Compound; Symmetry; Case; Functional; Remark; Result
MgPd5Ag4 (110) surface; P4/mmm; 8.9 Å thick; vdW-DF-C09; doubtful: it includes the strain energy of another functional's geometry; surface energy 1.61 J/m²
Ti2NbAl9; I4/mmm; Hf substituting for Ti, 1 in 8; r2SCAN+SOC; doubtful: it includes the strain energy of another functional's geometry; substitution energy 0.12 eV